DFT results

- platinum (Fm3̄m), vacancy-trapped iodine, I adjacent to 12 Pt: DFT-r2SCAN (remark: run without spin, though r2SCAN would give the crystal moments; rough, from a coarse k-mesh) relaxation volume 8.8 Å³